Compound  Space group  System  Method  Result
WV2S6  R-3  -  rVV10  formation energy -0.9 eV per atom
InAsO4  I41/a  -  DFT (LDA)  elastic constant C33 196.2 GPa; elastic constant C44 39.39 GPa; Poisson's ratio (Hill average) 0.356; longitudinal speed of sound in a polycrystal 6.105 km/s; transverse speed of sound in a polycrystal 2.887 km/s; elastic Debye temperature 439.1 K
CaGaAlSe₄  Cmcm  -  PET-OMat-S (machine-learned potential)  volume 27 Å³ per atom
BeHg3S2Se2  Fmm2  -2% biaxial strain in the (001) plane  TM  calculated smallest direct gap 0.369 eV